{"compound": "Ti3Nb2V2N7", "space_group": "R3m", "system": "at 20 GPa", "method": "r²SCAN", "DOS within ~0.4 eV of EF [states/eV per atom]": 0.525}